Computed values

1. monoclinic WInO₄ (P2₁/c, no. 14): r2SCAN meta-GGA minimum atomic pair distance r_min 1.922 Å
2. monoclinic Fe₁₃Si₂ (C2/m, no. 12), (001) face, d_slab = 14.0 Å: DFT (PBEsol) surface formation energy 3.27 J m-2
3. monoclinic Mn₂NiPtS₄O₁₆ (C2/m, no. 12): DFT (PBEsol) mass density 4.319 g/cm^3, mean nearest-neighbour distance 1.598 Å, lattice parameter along the a axis 15.41 Å, cell parameter along the b axis 5.094 Å, unit-cell parameter c 8.821 Å, conventional unit-cell parameter β 123.9 deg
4. Hf4CoAg (P4/mmm): MACE-MPA-0 (machine-learned potential) (remark: without LO-TO splitting) highest phonon wavenumber at q = 0 (without LO–TO splitting) 150 1/cm
5. hexagonal cadmium oxide (CdO) (P6₃/mmc, no. 194), (0001) face, d_slab = 9.5 Å: r2SCAN+D4+SOC electron affinity χ 4.68 eV
6. hexagonal Zr₃PdNiCuAl₃ (P6̄, no. 174): rVV10 (remark: doubtful: it includes the strain energy of another functional's geometry) formation enthalpy -0.59 eV per atom
7. Gd6BiO12 (R-3), neutral O vacancy (next to 1 Bi), 38-atom cell: DFT (PBEsol) density of states N(E) averaged over approximately E_F ± 0.4 eV 0.035 states/eV per atom, spin polarization near E_F 70.96 %, net spin magnetisation per cell 84 μ_B, maximum site-projected spin moment 6.854 μ_B
8. Zr5Te6 (P-3m1), Y substituting for Zr (site 1 of 4), 1 in 15: r2SCAN meta-GGA energy of substitution -0.67 eV
9. monoclinic Ca₄MnHgO₆ (C2/m, no. 12): DFT (PBEsol) theoretical band gap 0.00 eV
10. orthorhombic GaAl₅Sb₆ (Pmm2, no. 25): DFT (PBEsol) theoretical largest energy gap near the Fermi level 0.911 eV, theoretical energy gap between occupied and unoccupied states 0.911 eV
11. Rb2NiCl5 (I4mm), (100) surface, 17.6 Å film: HSE06 hybrid DFT (remark: doubtful: two programs disagree under PBEsol) theoretical band gap 1.73 eV
12. hexagonal NbCu₂ (P6/mmm, no. 191), Hf_Nb, site fraction 1/12: PET-MAD-S 1.6 (machine-learned potential) energy of substitution -0.37 eV